Calculated properties

Task: estimate the Boltzmann equation in r2SCAN+rVV10 result for O3 Sb1 Tl1 (P6₃22).
Answer: share of the lattice thermal conductivity that is tunnelling between modes at 300 K by the Boltzmann equation in r2SCAN 6.00 %, ratio of the lattice thermal conductivity in r2SCAN with dispersion forces at 300 K in the best direction to that in the worst 7.3, lattice thermal conductivity in its worst direction at 300 K by the Boltzmann equation in r2SCAN 0.63 W/(m K), mean width of the phonons, as a share of their frequency, in r2SCAN with dispersion forces at 300 K 1.5 % and mean lattice thermal conductivity at 300 K by the Boltzmann equation in r2SCAN 3.27 W/(m K)

Q: What does Boltzmann equation in r2SCAN give for As2 Ga1 Si5 Sr1 Zn1 (P-3m1)?
A: The share of the lattice thermal conductivity that is tunnelling between modes at 300 K by the Boltzmann equation in r2SCAN is 5.37 %, the mean width of the phonons, as a share of their frequency, in r2SCAN at 300 K is 0.9 % and the mean lattice thermal conductivity at 300 K by the Boltzmann equation in r2SCAN is 12.81 W/(m K).

Q: What does Boltzmann equation in r2SCAN+rVV10 give for SnGeTe2 (R3m)?
A: The share of the lattice thermal conductivity that is tunnelling between modes at 300 K by the Boltzmann equation in r2SCAN is 1.00 %, the ratio of the best direction's lattice thermal conductivity to the worst's at 300 K by the Boltzmann equation in r2SCAN is 7.40, the lattice thermal conductivity in its worst direction at 300 K by the Boltzmann equation in r2SCAN is 0.62 W/(m K), the mean width of the phonons, as a share of their frequency, at 300 K by the Boltzmann equation in r2SCAN is 1.60 % and the mean lattice thermal conductivity at 300 K by the Boltzmann equation in r2SCAN is 3.28 W/(m K).

Task: estimate the Boltzmann equation in r2SCAN result for CuPt-ordered In₀.₅Ga₀.₅P (R3m).
Answer: share of the lattice thermal conductivity that is tunnelling between modes at 300 K by the Boltzmann equation in r2SCAN 0.19 %, ratio of the best direction's lattice thermal conductivity to the worst's at 300 K by the Boltzmann equation in r2SCAN 1.08, lattice thermal conductivity in its worst direction at 300 K by the Boltzmann equation in r2SCAN 42.45 W/(m K), mean width of the phonons, as a share of their frequency, at 300 K by the Boltzmann equation in r2SCAN 0.49 % and mean lattice thermal conductivity at 300 K by the Boltzmann equation in r2SCAN 44.64 W/(m K)

Task: estimate the Boltzmann equation in r2SCAN result for Cu1 Hf1 S3 Tl1 (Pnma).
Answer: share of the lattice thermal conductivity that is tunnelling between modes at 300 K by the Boltzmann equation in r2SCAN 13.00 %, ratio of the best direction's lattice thermal conductivity to the worst's at 300 K by the Boltzmann equation in r2SCAN 2.57, lattice thermal conductivity in its worst direction at 300 K by the Boltzmann equation in r2SCAN 0.69 W/(m K), mean width of the phonons, as a share of their frequency, at 300 K by the Boltzmann equation in r2SCAN 4.00 % and mean lattice thermal conductivity at 300 K by the Boltzmann equation in r2SCAN 1.13 W/(m K)

Q: What does Boltzmann equation in r2SCAN+rVV10 give for Cu3 In6 Si1 Te13 Tl1 (P1)?
A: The share of the lattice thermal conductivity that is tunnelling between modes at 300 K by the Boltzmann equation in r2SCAN is 14.00 %, the ratio of the best direction's lattice thermal conductivity to the worst's at 300 K by the Boltzmann equation in r2SCAN is 1.15, the lattice thermal conductivity in its worst direction at 300 K by the Boltzmann equation in r2SCAN is 0.67 W/(m K), the mean width of the phonons, as a share of their frequency, at 300 K by the Boltzmann equation in r2SCAN is 2.30 % and the mean lattice thermal conductivity in r2SCAN with dispersion forces at 300 K is 0.71 W/(m K).

Task: estimate the Boltzmann equation in r2SCAN+rVV10 result for ordered W₀.₅Mo₀.₅TeS (Pmma).
Answer: share of the lattice thermal conductivity that is tunnelling between modes at 300 K by the Boltzmann equation in r2SCAN 0.00 %, ratio of the best direction's lattice thermal conductivity to the worst's at 300 K by the Boltzmann equation in r2SCAN 16.99, lattice thermal conductivity in r2SCAN with dispersion forces at 300 K in the worst direction 2.38 W/(m K), mean width of the phonons, as a share of their frequency, in r2SCAN with dispersion forces at 300 K 0.3 % and mean lattice thermal conductivity at 300 K by the Boltzmann equation in r2SCAN 25.43 W/(m K)

Task: estimate the Boltzmann equation in r2SCAN result for Bi1 Gd3 O3 (C2/m).
Answer: share of the lattice thermal conductivity that is tunnelling between modes at 300 K by the Boltzmann equation in r2SCAN 8.07 % and mean width of the phonons, as a share of their frequency, at 300 K by the Boltzmann equation in r2SCAN 3.19 %